Calculated properties

the reaction CH3C(CH3)O* → CH3CCH3* + O* on Si-terminated C49-TiSi2(021) (axes a < c < b); harmonic transition-state theory on optB88-vdW//rev-vdW-DF2 (remark: the same calculation in rev-vdW-DF2 missed its lab check on barriers; the surface itself rearranges); log10 of the forward rate constant in s⁻¹ (200 °C) 8.7; log10 of the forward rate constant in s⁻¹ (300 °C) 9.6; log10 of the forward rate constant in s⁻¹ (400 °C) 10.2
SiF₂(CH₃)₂* → SiF(CH₃)₂* + F* on Ru(0001); harmonic transition-state theory on RPBE//rev-vdW-DF2 (remark: DFT didn't follow the whole path; the reactant is unbound in this method, so this means little); log10 of the forward rate constant in s⁻¹ (200 °C) -0.8; log10 of the forward rate constant in s⁻¹ (300 °C) 1.4; log10 of the forward rate constant in s⁻¹ (400 °C) 3.0
AlCl₂F* → AlClF* + Cl* on Al/Ir-terminated IrAl(110); harmonic transition-state theory on RPBE//rev-vdW-DF2; log10 of the forward rate constant in s⁻¹ (200 °C) 8.2; log10 of the forward rate constant in s⁻¹ (300 °C) 8.9; log10 of the forward rate constant in s⁻¹ (400 °C) 9.5; log10 of the backward rate constant in s⁻¹ (300 °C, per site at unit coverages) 8.9; log10 of the reaction probability per collision from the gas (300 °C) 0.0
reaction MoO(acac)2(OH)* → MoO2(acac)2* + H* on Mo(321), acac: acetylacetonate; harmonic transition-state theory on r²SCAN+rVV10//rev-vdW-DF2 (remark: the same calculation in rev-vdW-DF2 missed its lab check on barriers); log10 of the forward rate constant in s⁻¹ (200 °C) 4.4; log10 of the forward rate constant in s⁻¹ (300 °C) 6.0; log10 of the forward rate constant in s⁻¹ (400 °C) 7.1